Simulation summary

InAlP2 (P-4m2), (112) surface, ending in P over InAl by r²SCAN => surface energy σ 0.85 J m-2